Computed values

Ru(0001) with no preadsorbed species, band of the skeletal bend at C bonded to O and W (mixed with the skeletal bend at C bonded to O, two Ru and W; skeletal bend at W bonded to five C and four Ru; the lower in wavenumber of 2 such; 2 modes per cell) at the reacting site before the step W(CO)5* → W(CO)4* + CO* (earlier: W(CO)6 dissociates at its bond to CO), simulation cell of 1.0 nm² by r²SCAN+rVV10 (remark: such values missed their lab check in r2SCAN+rVV10) => min. harmonic freq. in the band 367 cm-1, position of the band's highest-lying mode in the harmonic approximation 376 cm-1
a-InGaZnO4 (6.9 OH/nm²), band of the C-C stretch of CH3 bonded to C (mixed with the wag of SiH2 bonded to N and O; the lower in wavenumber of 2 such; 2 modes per cell) at the reacting site before the step O-H* + O-SiH2(NEt2)* → (O)2SiH2* + HNEt2 (earlier: SiH2(NEt2)2 binds at O-H and loses NEt2 as HNEt2), simulation cell of 1.2 nm² by r²SCAN+rVV10 (remark: such values missed their lab check in r2SCAN+rVV10; one small patch, and a learned potential made the glass) => min. harmonic freq. in the band 929 cm-1, position of the band's highest-lying mode in the harmonic approximation 939 cm-1, ω_harm for an E-field along the surface normal 933 cm-1, ω_harm (E ∥ surface) 938 cm-1
low-cristobalite SiO2(101) (single-silanol coverage: 4.9 nm⁻²), band of the symmetric C-H stretch of CH3 bonded to Si (2 modes per cell) at the reacting site after the step O-H* + SiMe3(NEt2) → O-SiMe2(NEt2)* + CH4, simulation cell of 1.6 nm² by r²SCAN+rVV10 (remark: such values missed their lab check in r2SCAN+rVV10; the product may have lower forms) => min. harmonic freq. in the band 3015 cm-1, position of the band's highest-lying mode in the harmonic approximation 3020 cm-1